Simulation summary

In2Se (C2/m) was studied in HSE06 hybrid DFT (remark: doubtful: it includes the strain energy of another functional's geometry), where its relative total energy (Pnnm phase taken as zero) equals -41.48 meV per atom.

CN (P63mc) was studied in DFT-LDA (remark: doubtful: it includes the strain energy of another functional's geometry), where its relative total energy (Pnnm phase taken as zero) equals 1592 meV per atom.

LiO2 (Fm-3m) was studied in RPA@r2SCAN, where its relative total energy (Pnnm phase taken as zero) equals 932.0 meV per atom.

Within r2SCAN meta-GGA, PdSe2 (Fd-3m) (remark: doubtful: it includes the strain energy of another functional's geometry) is found to have a relative total energy (Pnnm phase taken as zero) of -16.00 meV per atom.